Ni₃Au₂Al₂ (No. 166) was studied in r²SCAN, where its average net Bader charge per Ni atom equals -0.86 e, its average net Bader charge per Au atom equals -0.60 e and its average net Bader charge per Al atom equals 1.89 e.

K₂CN₄O₅ (No. 14) was studied in r²SCAN, where its conduction-band density-of-states effective mass equals 5.3 m_e, its effective density of states in the conduction band at 300 K equals 3.1e+20 per cm³, its ΔE to next CB equals 0.00 eV, its m_h equals 43 m_e, its m*_DOS,h equals 20 m_e and its N_V (300 K) equals 2.2e+21 per cm³.

Within HSE06, NaMg2(SeO3)2(OH) (Pnma) is found to have a computed energy band gap of 6.03 eV.

Mn2NiIr (I-4m2) was studied in r²SCAN, where its plasma frequency ω_p equals 3.39 eV, its Fermi velocity v_F (rms) equals 3.36 ×10⁵ m/s, its bulk resistivity × electron mean free path equals 15.9 ×10⁻¹⁶ Ω m², its minimum plasma frequency equals 2.35 eV, its plasma frequency along the direction where it is highest equals 3.80 eV and its product of bulk resistivity and mean free path (ρ_0λ) along the optimal axis equals 12.8 ×10⁻¹⁶ Ω m².

Within r²SCAN, Zn₆Ga₂Al (No. 2) is found to have an Al 3p orbital occupancy per atom of 2.5 and a DOS-weighted average of E − E_F over occupied Al 3p states of -4.69 eV.

Within r²SCAN, NaBiMoO₄(SO₄) (No. 82) is found to have a main component V_zz of the EFG tensor at Na of 0.33 ×10²¹ V/m², an EFG asymmetry (Na) of 0.00, a Na quadrupolar coupling constant C_Q (absolute value) of 0.828 MHz, a highest zero-field quadrupole resonance frequency of the Na nuclei of 0.414 MHz, a main component V_zz of the EFG tensor at Bi of -21.4 ×10²¹ V/m² and an EFG asymmetry (Bi) of 0.00.

CsReCl₂F₆ (No. 14) was studied in r²SCAN, where its computed energy band gap equals 0.53 eV.

Within r²SCAN, Fe₈N (No. 139) is found to have a ΔH_f of -0.06 eV/atom. Measurements on Fe8N (phase not stated) find a formation enthalpy of -11.286 kJ/mol, or -0.012997 eV/atom (298 K).

SrCoRuO₆ (No. 149) was studied in r2SCAN+U, where its magnetic moment per atom equals 0.00 μ_B/atom.

Ti₄Ni₂Ga₅ (No. 10) was studied in r²SCAN, where its ΔH_f equals -0.49 eV/atom.

Within r2SCAN+U shifted to the HSE06 gap, BaFe₄O₇ (No. 176) is found to have a zero-frequency electronic refractive index of 2.09, a high-frequency relative permittivity of 4.38, a refractive index at 589 nm of 2.18, an optical birefringence (λ → ∞) of 0.033, a birefringence (λ = 589 nm) of 0.047 and a ν_d of 16.

Within r²SCAN, Cu₂SnF₈ (No. 12) is found to have a hole effective mass along the c axis of 1.2 m_e and a hole eff. mass (b direction) of 3.3 m_e.

Ni₂AuAl (No. 59) was studied in r²SCAN, where its plasma frequency ω_p equals 4.83 eV, its Fermi velocity v_F (rms) equals 5.23 ×10⁵ m/s, its bulk resistivity × electron mean free path equals 11.5 ×10⁻¹⁶ Ω m², its minimum plasma frequency equals 4.37 eV, its plasma frequency along the direction where it is highest equals 5.15 eV and its product of bulk resistivity and mean free path (ρ_0λ) along the optimal axis equals 9.87 ×10⁻¹⁶ Ω m².

Nb₃Se₄ (No. 12) was studied in r²SCAN, where its Nb 4d projected DOS at the Fermi level (states/eV per Nb atom) equals 0.44 and its Se 4p projected DOS at the Fermi level (states/eV per Se atom) equals 0.069.

Within r²SCAN, NiCu₂Au (No. 119) is found to have a main component V_zz of the EFG tensor at Ni of -0.98 ×10²¹ V/m², an EFG asymmetry (Ni) of 0.00, a Ni quadrupolar coupling constant C_Q (absolute value) of 3.86 MHz and a highest zero-field quadrupole resonance frequency of the Ni nuclei of 1.93 MHz.

Ni₆AlAs (No. 123) was studied in r²SCAN, where its magnetic moment per atom equals 0.04 μ_B/atom.